Q: What does DFT (r2SCAN) give for Cu2Ba2Se3 (R-3m, no. 166)?
A: The heat of formation is -1.32 eV per atom.

Task: estimate the DFT (r2SCAN) result for BePbF6 (P-1, no. 2).
Answer: modulus of elasticity in shear 21 GPa and Young modulus 54 GPa

Task: estimate the DFT (r2SCAN) result for Fe3Ge2Te6 (P-31c).
Answer: theoretical E_gap 0.00 eV

Q: What does r2SCAN+rVV10 give for Ti9K8Te18 (Cm, no. 8) (remark: the magnetic order is undecided)?
A: The net magnetic moment μ is 0.23 Bohr magnetons per atom.

Task: estimate the G0W0 with the Bethe-Salpeter equation (from r2SCAN) result for MoLuO4F (P2_1/c, no. 14) (remark: estimated for the indirect exciton, with the direct one at 4.53 eV).
Answer: theoretical optical energy gap from BSE on top of G0W0 4.43 eV

Task: estimate the DFT (r2SCAN) result for the (101) facet of chalcopyrite CGSe (I-42d, no. 122).
Answer: specific surface energy 0.47 J/m2

Q: What does DFT (r2SCAN) give for Nb3N (P2_1/m, no. 11)?
A: The net magnetic moment μ is 0.00 Bohr magnetons per atom.

Q: What does r2SCAN+U give for Ti2GeO5 (Imma, no. 74)?
A: The net magnetic moment μ is 0.00 Bohr magnetons per atom.

Task: estimate the DFT (r2SCAN) result for Sr4O3 (R-3m, no. 166).
Answer: net magnetic moment μ 0.00 Bohr magnetons per atom

Q: What does DFT (r2SCAN) give for TaHf2C (P6_3/mmc, no. 194)?
A: The net magnetic moment μ is 0.00 Bohr magnetons per atom.

Q: What does r2SCAN+U give for MnP2O7 (Pa-3, no. 205)?
A: The ρ is 3.11 g/cm^3 and the energy relative to competing phases is 70 meV atom⁻¹.

Q: What does PET-OMat, harmonic, on a structure that the potential relaxed and DFT didn't give for CoAu2Te5 (P2/m)?
A: The MLIP-predicted lowest ω_opt(Γ) (< 0 if imaginary) is 14 1/cm, the MLIP highest zone-center phonon frequency without the non-analytical correction is 221 1/cm, the lowest cell-doubling zone-boundary phonon frequency (MLIP, imaginary modes shown as negative) is -15 1/cm, the imaginary soft-mode frequency from an ML potential (most negative value, 0 if none) is -15 1/cm and the highest phonon frequency from a machine-learned interatomic potential is 225 1/cm.

Q: What does DFT (r2SCAN) give for PtAl4Ge5 (P-3m1)?
A: The net magnetic moment μ is 0.00 Bohr magnetons per atom.

Q: What does r2SCAN+rVV10 give for Mn3GeTe (P4/nmm, no. 129)?
A: The incompressibility is 33 GPa.

Task: estimate the r2SCAN+U result for MnYF6 (C2/c, no. 15).
Answer: ρ 4.08 g/cm^3

Task: estimate the DFT (r2SCAN) result for Be4FeGe (F-43m, no. 216).
Answer: modulus of elasticity in shear 107 GPa and Young modulus 262 GPa